1. Cu3AgTiTe4 (space group I222, No. 23), biaxial ε_∥ = -1.6%, (001) plane: r²SCAN maximum first-shell bond length around titanium 3.067 angstrom, strain perpendicular to the (001) plane 1.686 %